First-principles data

Task: estimate the PBEsol with a finer k-mesh on r2SCAN+rVV10 geometries result for ferroelectric orthorhombic (Pca2_1) Hf0.5Zr0.5O2(001) sandwiched between short-circuited Si-terminated CoSi2(001) electrodes (8 cation planes thick, ordered alloy, fluorite-type CoSi2 strained to fit the film, abrupt single-domain model, polarization counted from cubic fluorite, with 1/2 H added for each outermost cation at its top interface, polarized toward the top interface) (remark: the same calculation in HSE06 missed its lab check; the electrode is strained by up to 5.1%).
Answer: n-type SBH (polarization away from the interface) 1.20 eV, Schottky barrier for electrons ΦBn (P toward the contact) 0.87 eV, p-type SBH (polarization away from the interface) 2.81 eV and depth of the valence-band maximum below the electrode Fermi level (P toward the interface) 3.14 eV